Simulation summary

## supported Mn_4 cluster on bare GaAs(110), most stable 3D or vertical isomer
r2SCAN+rVV10 results
remark: may include a change of the surface itself; an atom lies within the surface; its magnetic state differs between methods
shortest Mn-Mn internuclear distance in the cluster: 2.66 Å
distance to the nearest surface As atom: 2.53 Å
total Bader charge of the cluster: 2.48 e
μ$_{spin}$(cluster), Hirshfeld: 16.8 Bohr magnetons
cluster adhesion energy referenced to the unrelaxed gas-phase cluster in its supported shape (positive means bound): 6.52 eV